According to r²SCAN with HSE06 band edges, V_Sb in CuPdSbS3 in P212121 (remark: further charges may be stable) has a (+/2-) transition level above the valence band of 0.50 eV, a (+/2-) transition level below the conduction band of 0.84 eV, a (2-/3-) triple acceptor level above the valence band of 1.04 eV and a (2-/3-) triple acceptor level below the conduction band of 0.30 eV.
At the r²SCAN+rVV10 with HSE06 band edges level, V_Pb in rock salt lead telluride (remark: further charges may be stable) shows a (2+/2-) transition level above the valence band of 0.04 eV and a (2+/2-) transition level below the conduction band of 1.11 eV.
According to r²SCAN with HSE06 band edges, Gd_Ba in Ba2Sn in Pnma (direct coordinates 0.15 0.25 0.58, Wyckoff symbol 4c) (remark: further charges may be stable; 4f levels left out) has a (+/0) donor level above the valence band of 0.36 eV and a (+/0) donor level below the conduction band of 0.01 eV.
According to HSE, Dy_i in cubic dysprosium oxide (remark: 4f levels left out) has a (0/-) acceptor level above the valence band of 5.16 eV and a (0/-) acceptor level below the conduction band of 0.32 eV.
According to r²SCAN+rVV10 with HSE06 band edges, Mg_Sn in Mg2Sn2As3P in C2 (remark: further charges may be stable) has a (0/-) acceptor level above the valence band of 0.04 eV, a (0/-) acceptor level below the conduction band of 1.44 eV, a (-/2-) double acceptor level above the valence band of 0.17 eV and a (-/2-) double acceptor level below the conduction band of 1.32 eV.
According to r²SCAN+rVV10 with HSE06 band edges, La_Hg in cinnabar-type mercury selenide (remark: further charges may be stable) has a (+/0) donor level above the valence band of 1.41 eV and a (+/0) donor level below the conduction band of 0.02 eV.
At the r²SCAN with HSE06 band edges level, N_Se in Zn3BeSe4 in I-42m shows a (+/0) donor level above the valence band of 0.01 eV, a (+/0) donor level below the conduction band of 2.97 eV, a (0/-) acceptor level above the valence band of 0.09 eV and a (0/-) acceptor level below the conduction band of 2.89 eV.
According to HSE, the Y_Ca–V_F complex in calcium fluoride (CaF2) in Fm-3m (remark: at or just beyond a band edge in HSE06) has a (-/2-) double acceptor level above the valence band of 9.57 eV and a (-/2-) double acceptor level below the conduction band of -0.11 eV.
At the HSE level, Al on Si's site in Mg3Al2Si3O12 in Ia-3d (remark: further charges may be stable) shows a (+/0) donor level above the valence band of 0.35 eV, a (+/0) donor level below the conduction band of 6.70 eV, a (0/-) acceptor level above the valence band of 0.89 eV and a (0/-) acceptor level below the conduction band of 6.16 eV.
At the HSE level, interstitial Ta in TlTaS3 in Pnma (remark: further charges may be stable) shows a (5+/4+) transition level above the valence band of 0.98 eV, a (5+/4+) transition level below the conduction band of 0.11 eV, a (4+/3+) transition level above the valence band of 1.02 eV, a (4+/3+) transition level below the conduction band of 0.07 eV, a (3+/2+) triple donor level above the valence band of 1.05 eV and a (3+/2+) triple donor level below the conduction band of 0.04 eV.
According to HSE, a complex of Sc at the Si position and vanadium at the Si position in 4H-silicon carbide has a (+/0) donor level above the valence band of 0.05 eV, a (+/0) donor level below the conduction band of 3.09 eV, a (0/-) acceptor level above the valence band of 1.63 eV, a (0/-) acceptor level below the conduction band of 1.51 eV, a (-/2-) double acceptor level above the valence band of 2.71 eV and a (-/2-) double acceptor level below the conduction band of 0.43 eV.
According to HSE, Ga_Mg in MgGaF5 in C2221 has a (+/-) transition level above the valence band of 6.97 eV and a (+/-) transition level below the conduction band of 1.37 eV.